Simulation summary

Crystal	Space group	Case	Method	Remark	Result
Pd₂Si	P6̄2m, No. 189	random distribution of palladium vacancies, 12.2 per 100 lattice sites, or 18% of the Pd sites, atoms at rest, averaged over directions	LDA + Kubo-Greenwood on PBEsol geometries	not checked against measurements; part may come from the host's own distortion; a cell changed shape, which a film might not allow	ρ_res 58.1 μΩ-cm; specific residual resistivity of the defects ρ0/c 4.8 μΩ cm per % of sites
non-crystalline Ni₅Al₃	-	melt-quenched, atoms at rest	r²SCAN + Kubo-Greenwood on PBEsol geometries	this method missed its lab check on glasses; a learned potential made the glass	electrical resistivity in the T → 0 limit 90.3 μΩ-cm